According to PBEsol, a (100)-oriented ordered SnS₀.₅Se₀.₅ surface (space group Pmn2₁, #31) (4.1 Å film) has a CBM depth below vacuum of 4.11 eV.
According to PBE0@PBE, a (112̄0)-oriented ilmenite cadmium metastannate surface (space group R3̄, #148) (5.5 Å film) has a CBM depth below vacuum of 4.85 eV.
At the PBE level, a sheet of WMoS3Se (space group Cm) (2 layers) (remark: doubtful) shows a CBM depth below vacuum of 4.43 eV.
According to HSE06, a neutral Sn antisite on the S site (Sn_S) in a sheet of tin(IV) sulfide (SnS₂) (36-atom cell) (remark: doubtful) has a CBM depth below vacuum of 5.16 eV.
At the r2SCAN level, a (101̄0)-oriented PbCdTe₂ surface (space group R3̄m, #166) (6.5 Å film) shows a CBM depth below vacuum of 4.02 eV.
According to WC, the (11-20) surface of GaAlNP (space group P3m1) (3.5 Å film) has a CBM depth below vacuum of 3.08 eV.
At the PBEsol level, the (11-20) surface of Zn4S3Te (space group P3m1) (3.9 Å film) shows a CBM depth below vacuum of 3.03 eV.
At the PBE+D3(BJ) level, a freestanding sheet of BiSb₃Te₆ (space group Pm, #6) (2 layers) shows a CBM depth below vacuum of 4.33 eV.